Calculated properties

DFT (r2SCAN) predicts that YNiGe (space group Pnma) has an RMS Fermi speed of 0.40 ×10⁶ m/s, a logarithmic moment ω_ln of the Eliashberg function of 15 meV, a ħω̄_2 of 17 meV, a λ⟨(ħω)²⟩ of 120 meV², a median phonon energy weighted by α²F(ω)/ω of 15 meV and a high-energy cut-off of the phonon spectrum of 30 meV.
DFT (r2SCAN) gives shandite-type Ni3Sn2S2 (space group R-3m) an RMS Fermi speed of 0.41 ×10⁶ m/s, a logarithmic moment ω_ln of the Eliashberg function of 14 meV, a ħω̄_2 of 19 meV, a λ⟨(ħω)²⟩ of 140 meV², a median phonon energy weighted by α²F(ω)/ω of 14 meV and a high-energy cut-off of the phonon spectrum of 49 meV.
DFT (r2SCAN) gives Ti3CSe (space group Cmcm) an RMS Fermi speed of 0.28 ×10⁶ m/s, a logarithmic moment ω_ln of the Eliashberg function of 24 meV, a ħω̄_2 of 33 meV, a λ⟨(ħω)²⟩ of 390 meV², a median phonon energy weighted by α²F(ω)/ω of 27 meV and a high-energy cut-off of the phonon spectrum of 84 meV.
PBEsol + spin-orbit coupling gives TiW3 (space group P4/mmm) an RMS Fermi speed of 0.57 ×10⁶ m/s, a logarithmic moment ω_ln of the Eliashberg function of 19 meV, a ħω̄_2 of 23 meV, a λ⟨(ħω)²⟩ of 210 meV², a median phonon energy weighted by α²F(ω)/ω of 18 meV and a high-energy cut-off of the phonon spectrum of 37 meV.
DFT (r2SCAN) gives YHfPd4Al2 (space group P-6m2) an RMS Fermi speed of 0.52 ×10⁶ m/s, a logarithmic moment ω_ln of the Eliashberg function of 14 meV, a ħω̄_2 of 18 meV, a λ⟨(ħω)²⟩ of 130 meV², a median phonon energy weighted by α²F(ω)/ω of 15 meV and a high-energy cut-off of the phonon spectrum of 38 meV.
DFT (r2SCAN) predicts that cubic antiperovskite La3AlN has an RMS Fermi speed of 0.49 ×10⁶ m/s, a logarithmic moment ω_ln of the Eliashberg function of 13 meV, a ħω̄_2 of 19 meV, a λ⟨(ħω)²⟩ of 130 meV², a median phonon energy weighted by α²F(ω)/ω of 12 meV and a high-energy cut-off of the phonon spectrum of 46 meV.
PBEsol + spin-orbit coupling predicts that La3Mg3Pt2Cu (space group P-62m) has an RMS Fermi speed of 0.32 ×10⁶ m/s, a logarithmic moment ω_ln of the Eliashberg function of 11 meV, a ħω̄_2 of 13 meV, a λ⟨(ħω)²⟩ of 86 meV², a median phonon energy weighted by α²F(ω)/ω of 10 meV and a high-energy cut-off of the phonon spectrum of 32 meV.
DFT (r2SCAN) predicts that YRh2Ge2 (space group I4/mmm) has an RMS Fermi speed of 0.45 ×10⁶ m/s, a logarithmic moment ω_ln of the Eliashberg function of 17 meV, a ħω̄_2 of 20 meV, a λ⟨(ħω)²⟩ of 170 meV², a median phonon energy weighted by α²F(ω)/ω of 16 meV and a high-energy cut-off of the phonon spectrum of 35 meV.
PBEsol + spin-orbit coupling gives W (space group Im-3m) an RMS Fermi speed of 0.89 ×10⁶ m/s, a logarithmic moment ω_ln of the Eliashberg function of 19 meV, a ħω̄_2 of 20 meV, a λ⟨(ħω)²⟩ of 99 meV², a median phonon energy weighted by α²F(ω)/ω of 20 meV and a high-energy cut-off of the phonon spectrum of 28 meV.
DFT (r2SCAN) gives CaAu2Si2 (space group I4/mmm) an RMS Fermi speed of 0.97 ×10⁶ m/s, a logarithmic moment ω_ln of the Eliashberg function of 13 meV, a ħω̄_2 of 21 meV, a λ⟨(ħω)²⟩ of 170 meV², a median phonon energy weighted by α²F(ω)/ω of 8.5 meV and a high-energy cut-off of the phonon spectrum of 56 meV.
DFT (r2SCAN) predicts that Y3Rh2AgIn3 (space group P-62m) has an RMS Fermi speed of 0.50 ×10⁶ m/s, a logarithmic moment ω_ln of the Eliashberg function of 11 meV, a ħω̄_2 of 13 meV, a λ⟨(ħω)²⟩ of 74 meV², a median phonon energy weighted by α²F(ω)/ω of 12 meV and a high-energy cut-off of the phonon spectrum of 23 meV.
PBEsol + spin-orbit coupling gives CaAuBi (space group F-43m) an RMS Fermi speed of 0.62 ×10⁶ m/s, a density of states at the Fermi level for both spins of 0.10 per eV per atom, a λ of 0.08, a transport EPC parameter of 0.08, a phonon energy ħω where cumulative λ_tr(ω) reaches λ_tr/2 of 11 meV and a phonon energy at which the cumulative resistivity at 77 K reaches 50% of its total of 9.9 meV.
PBEsol + spin-orbit coupling predicts that L12 Pt3In (space group Pm-3m) has an RMS Fermi speed of 0.35 ×10⁶ m/s, a logarithmic moment ω_ln of the Eliashberg function of 11 meV, a ħω̄_2 of 12 meV, a λ⟨(ħω)²⟩ of 56 meV², a median phonon energy weighted by α²F(ω)/ω of 11 meV and a high-energy cut-off of the phonon spectrum of 24 meV.
DFT (r2SCAN) gives YMgZn (space group P-62m) an RMS Fermi speed of 0.38 ×10⁶ m/s, a logarithmic moment ω_ln of the Eliashberg function of 13 meV, a ħω̄_2 of 16 meV, a λ⟨(ħω)²⟩ of 110 meV², a median phonon energy weighted by α²F(ω)/ω of 13 meV and a high-energy cut-off of the phonon spectrum of 34 meV.
DFT (r2SCAN) gives Sr2Pd3P3 (space group Immm) an RMS Fermi speed of 0.53 ×10⁶ m/s, a logarithmic moment ω_ln of the Eliashberg function of 14 meV, a ħω̄_2 of 20 meV, a λ⟨(ħω)²⟩ of 150 meV², a median phonon energy weighted by α²F(ω)/ω of 12 meV and a high-energy cut-off of the phonon spectrum of 45 meV.
PBEsol + spin-orbit coupling predicts that L12 ZrIr3 (space group Pm-3m) has an RMS Fermi speed of 0.50 ×10⁶ m/s, a logarithmic moment ω_ln of the Eliashberg function of 16 meV, a ħω̄_2 of 18 meV, a λ⟨(ħω)²⟩ of 120 meV², a median phonon energy weighted by α²F(ω)/ω of 17 meV and a high-energy cut-off of the phonon spectrum of 28 meV.
DFT (r2SCAN) predicts that YSc6S8 (space group Fm-3m) has an RMS Fermi speed of 0.62 ×10⁶ m/s, a logarithmic moment ω_ln of the Eliashberg function of 20 meV, a ħω̄_2 of 23 meV, a λ⟨(ħω)²⟩ of 230 meV², a median phonon energy weighted by α²F(ω)/ω of 19 meV and a high-energy cut-off of the phonon spectrum of 39 meV.
DFT (r2SCAN) gives Ti6C2N (space group P4_2/mnm) an RMS Fermi speed of 0.35 ×10⁶ m/s, a logarithmic moment ω_ln of the Eliashberg function of 32 meV, a ħω̄_2 of 40 meV, a λ⟨(ħω)²⟩ of 590 meV², a median phonon energy weighted by α²F(ω)/ω of 30 meV and a high-energy cut-off of the phonon spectrum of 86 meV.
DFT (r2SCAN) gives AuCu3-type YIn3 (space group Pm-3m) an RMS Fermi speed of 0.88 ×10⁶ m/s, a logarithmic moment ω_ln of the Eliashberg function of 11 meV, a ħω̄_2 of 13 meV, a λ⟨(ħω)²⟩ of 89 meV², a median phonon energy weighted by α²F(ω)/ω of 12 meV and a high-energy cut-off of the phonon spectrum of 21 meV.
PBEsol + spin-orbit coupling predicts that HfI3 (hafnium triiodide) (space group P6_3/mcm) has an RMS Fermi speed of 0.38 ×10⁶ m/s, a logarithmic moment ω_ln of the Eliashberg function of 6.4 meV, a ħω̄_2 of 8.0 meV, a λ⟨(ħω)²⟩ of 28 meV², a median phonon energy weighted by α²F(ω)/ω of 6.6 meV and a high-energy cut-off of the phonon spectrum of 22 meV.
DFT (r2SCAN) gives PtGe2 (platinum digermanide) (space group Pnnm) an RMS Fermi speed of 0.62 ×10⁶ m/s, a logarithmic moment ω_ln of the Eliashberg function of 13 meV, a ħω̄_2 of 17 meV, a λ⟨(ħω)²⟩ of 130 meV², a median phonon energy weighted by α²F(ω)/ω of 13 meV and a high-energy cut-off of the phonon spectrum of 31 meV.
DFT (r2SCAN) gives WRh3 (space group P6_3/mmc) an RMS Fermi speed of 0.38 ×10⁶ m/s, a logarithmic moment ω_ln of the Eliashberg function of 21 meV, a ħω̄_2 of 22 meV, a λ⟨(ħω)²⟩ of 210 meV², a median phonon energy weighted by α²F(ω)/ω of 22 meV and a high-energy cut-off of the phonon spectrum of 33 meV.
PBEsol + spin-orbit coupling predicts that 1T-titanium ditelluride has an RMS Fermi speed of 0.45 ×10⁶ m/s, a density of states at the Fermi level for both spins of 0.53 per eV per atom, a λ of 0.37, a transport EPC parameter of 0.47, a phonon energy ħω where cumulative λ_tr(ω) reaches λ_tr/2 of 16 meV and a phonon energy at which the cumulative resistivity at 77 K reaches 50% of its total of 15 meV.
DFT (r2SCAN) gives Y3Mg3RhCuZn (space group P-6) an RMS Fermi speed of 0.38 ×10⁶ m/s, a logarithmic moment ω_ln of the Eliashberg function of 12 meV, a ħω̄_2 of 15 meV, a λ⟨(ħω)²⟩ of 110 meV², a median phonon energy weighted by α²F(ω)/ω of 13 meV and a high-energy cut-off of the phonon spectrum of 34 meV.
DFT (r2SCAN) gives Y2Sn5 (space group Pmmn) an RMS Fermi speed of 0.72 ×10⁶ m/s, a logarithmic moment ω_ln of the Eliashberg function of 12 meV, a ħω̄_2 of 14 meV, a λ⟨(ħω)²⟩ of 78 meV², a median phonon energy weighted by α²F(ω)/ω of 13 meV and a high-energy cut-off of the phonon spectrum of 23 meV.
DFT (r2SCAN) predicts that ThRhGa (space group P-62m) has an RMS Fermi speed of 0.39 ×10⁶ m/s, a logarithmic moment ω_ln of the Eliashberg function of 12 meV, a ħω̄_2 of 13 meV, a λ⟨(ħω)²⟩ of 80 meV², a median phonon energy weighted by α²F(ω)/ω of 12 meV and a high-energy cut-off of the phonon spectrum of 26 meV.
PBEsol + spin-orbit coupling predicts that Pb (lead) (space group Fm-3m) has an RMS Fermi speed of 1.30 ×10⁶ m/s, a logarithmic moment ω_ln of the Eliashberg function of 4.8 meV, a ħω̄_2 of 5.4 meV, a λ⟨(ħω)²⟩ of 46 meV², a median phonon energy weighted by α²F(ω)/ω of 4.6 meV and a high-energy cut-off of the phonon spectrum of 8.5 meV.
DFT (r2SCAN) predicts that LiNi2P2 (space group I4/mmm) has an RMS Fermi speed of 0.46 ×10⁶ m/s, a logarithmic moment ω_ln of the Eliashberg function of 21 meV, a ħω̄_2 of 28 meV, a λ⟨(ħω)²⟩ of 300 meV², a median phonon energy weighted by α²F(ω)/ω of 20 meV and a high-energy cut-off of the phonon spectrum of 60 meV.
DFT (r2SCAN) gives Zr2IrSi2 (space group P4/mbm) an RMS Fermi speed of 0.27 ×10⁶ m/s, a logarithmic moment ω_ln of the Eliashberg function of 19 meV, a ħω̄_2 of 25 meV, a λ⟨(ħω)²⟩ of 220 meV², a median phonon energy weighted by α²F(ω)/ω of 17 meV and a high-energy cut-off of the phonon spectrum of 58 meV.
PBEsol + spin-orbit coupling gives rock-salt yttrium antimonide (space group Fm-3m) an RMS Fermi speed of 0.72 ×10⁶ m/s, a density of states at the Fermi level for both spins of 0.15 per eV per atom, a λ of 0.11, a transport EPC parameter of 0.12, a phonon energy ħω where cumulative λ_tr(ω) reaches λ_tr/2 of 20 meV and a phonon energy at which the cumulative resistivity at 77 K reaches 50% of its total of 19 meV.
PBEsol + spin-orbit coupling predicts that LaPt (space group Cmcm) has an RMS Fermi speed of 0.58 ×10⁶ m/s, a logarithmic moment ω_ln of the Eliashberg function of 8.6 meV, a ħω̄_2 of 10 meV, a λ⟨(ħω)²⟩ of 43 meV², a median phonon energy weighted by α²F(ω)/ω of 9.1 meV and a high-energy cut-off of the phonon spectrum of 19 meV.
PBEsol + spin-orbit coupling gives Ba5Al5Pb (space group P-6m2) an RMS Fermi speed of 0.37 ×10⁶ m/s, a logarithmic moment ω_ln of the Eliashberg function of 10 meV, a ħω̄_2 of 15 meV, a λ⟨(ħω)²⟩ of 90 meV², a median phonon energy weighted by α²F(ω)/ω of 9.7 meV and a high-energy cut-off of the phonon spectrum of 39 meV.